Simulation summary

When SiGe(110) deposited on RuP2(010) is calculated with r²SCAN+rVV10, the interfacial work of separation is 1.83 J/m², the closest atomic contact across the interface is 2.24 angstrom and the interface dipole is -0.640 eV.

We ran r²SCAN+rVV10 on R-3c Ga2O3(0001) on R-3 MgTiO3(0001) and found that its interfacial work of separation is 2.62 J/m², its closest atomic contact across the interface is 2.09 angstrom and its interface dipole is 2.01 eV.

We ran r²SCAN+rVV10 with HSE06 band edges on RbLuO2(10-14) contacted by Nb3Sn(110) (remark: this method failed a lab check: a barrier's change between two metals on one substrate) and found that its n-type barrier height is 0.901 eV and its p-type barrier height is 4.27 eV.

When a MoSeTe/PtSe2 van der Waals heterostructure is calculated with r²SCAN+rVV10, the binding energy Eb is 16.2 meV/Å^2, the vdW gap width is 3.68 angstrom and the interface dipole is -0.208 eV.

When MoP(0001) deposited on TiO2(112) [I4_1/amd] is calculated with r²SCAN+rVV10 (remark: this method failed a lab check: work of separation), the interfacial work of separation is 1.94 J/m².

When Ti2O3(0001) deposited on InGaSb2(100) [zincblende (110)] is calculated with r²SCAN+rVV10 (remark: this method failed a lab check: work of separation), the interfacial work of separation is 1.25 J/m².

We ran r²SCAN+rVV10 with HSE06 band edges on a Sn(100)/fluorite-type PbF2(110) stack and found that its n-type barrier height is 2.22 eV.

When Si0.28125Ge0.71875/Si0.53125Ge0.46875 on Si(001) is calculated with HSE06+SOC, the conduction band step from Si0.28125Ge0.71875 to Si0.53125Ge0.46875 is -0.0963 eV, the valence band step from Si0.53125Ge0.46875 to Si0.28125Ge0.71875 is 0.265 eV, the computed band gap of Si0.28125Ge0.71875 is 0.630 eV and the computed band gap of Si0.53125Ge0.46875 is 0.799 eV.

We ran r²SCAN+rVV10 with HSE06 band edges on MgWO4(010) grown on Ba4As2O(101) and found that its valence band step from Ba4As2O to MgWO4 is -4.18 eV and its conduction band step from Ba4As2O to MgWO4 is -0.497 eV.

When an Al0.5625Ga0.4375As0.8125P0.1875/AlxGa1−xAs (x = 0.1875) heterostructure on a (001) GaAs substrate is calculated with HSE06+SOC, the conduction band step from Al0.5625Ga0.4375As0.8125P0.1875 to Al0.1875Ga0.8125As is -0.104 eV, the valence band step from Al0.1875Ga0.8125As to Al0.5625Ga0.4375As0.8125P0.1875 is -0.282 eV, the computed band gap of Al0.5625Ga0.4375As0.8125P0.1875 is 1.92 eV and the computed band gap of Al0.1875Ga0.8125As is 1.53 eV.

When Pd3Te2(010) deposited on Lu2SiO5(11-1) is calculated with r²SCAN+rVV10, the closest atomic contact across the interface is 2.17 angstrom and the interface dipole is 0.925 eV.

When CaFI on MoSe2 is calculated with r²SCAN+rVV10 with HSE06 band edges (remark: this method failed a lab check: barrier for holes), the valence band step from CaFI to MoSe2 is 1.44 eV.

When cubic ZrO2(110) grown on Ca2Ta2O7(110) is calculated with r²SCAN+rVV10 with HSE06 band edges, the valence band step from Ca2Ta2O7 to ZrO2 is -0.677 eV and the conduction band step from Ca2Ta2O7 to ZrO2 is 0.606 eV.

We ran r²SCAN+rVV10 with HSE06 band edges on ZnO(10-10) grown on trigonal SiO2(10-10) and found that its valence band step from SiO2 to ZnO is 1.45 eV and its conduction band step from SiO2 to ZnO is -3.89 eV.

We ran r²SCAN+rVV10 on Cmcm TaB(001) on Fm-3m SrTe(100), fit 2 and found that its closest atomic contact across the interface is 2.93 angstrom and its interface dipole is 0.942 eV.

We ran r²SCAN+rVV10 on AuSn4(110) deposited on KI(110) and found that its closest atomic contact across the interface is 3.29 angstrom and its interface dipole is 0.603 eV.

When WSeTe on Mo0.5W0.5Se2 is calculated with r²SCAN+rVV10 with HSE06 band edges (remark: this method failed a lab check: barrier for holes), the valence band step from WSeTe to Mo0.5W0.5Se2 is -0.718 eV.

When PbZrO3(100) deposited on AgI(110) is calculated with r²SCAN+rVV10, the interfacial work of separation is 0.396 J/m², the closest atomic contact across the interface is 2.31 angstrom and the interface dipole is -0.974 eV.

When P63/mmc CuScO2(10-10) on P4/nmm BaHCl(101) is calculated with r²SCAN+rVV10 with HSE06 band edges, the valence band step from BaHCl to CuScO2 is 1.02 eV and the conduction band step from BaHCl to CuScO2 is 0.237 eV.

We ran r²SCAN+rVV10 with HSE06 band edges on Ta2O5(100) contacted by PtGe(011) (remark: this method failed a lab check: a barrier's change between two metals on one substrate) and found that its n-type barrier height is 0.538 eV and its p-type barrier height is 4.15 eV.

We ran r²SCAN on SrGe deposited on SiGe(001) and found that its energy per unit interface area is 0.369 J/m².

We ran r²SCAN+rVV10 on a Re(0001)/X2 oxyorthosilicate-type Y2SiO5(−111) stack (remark: this method failed a lab check: a work of adhesion's change between two substrates) and found that its interfacial work of separation is 1.30 J/m², its Wad (capped at 2γ_metal) is 1.30 J/m² and its θc is 127 deg.

When Sr2B2O5(001) grown on Bi2MoO6(100) is calculated with r²SCAN+rVV10 with HSE06 band edges, the valence band step from Bi2MoO6 to Sr2B2O5 is -0.347 eV and the conduction band step from Bi2MoO6 to Sr2B2O5 is 2.78 eV.

When Be(10-10) deposited on Ca4As2O(001), fit 2 is calculated with r²SCAN+rVV10 (remark: this method failed a lab check: work of separation), the interfacial work of separation is 1.12 J/m².